Calculated properties

| formula | space group | system | theory | formation energy [eV] |
|---|---|---|---|---|
| SnSi2Ge3 | P3m1, trigonal | neutral Si vacancy (V(Si)) (site 2 of 2), 24 atoms per supercell, pure elements as reference | PET-MAD-S 1.6 (machine-learned potential) | 2.6 |